Calculated properties

At the DFT-r2SCAN level, YSc3Zn4 (P4/mmm) shows a mean interband ε2 from 800 to 2500 nm of 14.

According to DFT-r2SCAN, KAu3In4 (P4/mmm) has a plasma frequency of 5.52 eV, a rms Fermi velocity of 8.55 ×10⁵ m/s, a resistivity times mean free path of 14.7 ×10⁻¹⁶ Ω m², a lowest plasma frequency of 4.24 eV, a highest plasma frequency of 6.06 eV and a resistivity times mean free path along best axis of 12.4 ×10⁻¹⁶ Ω m².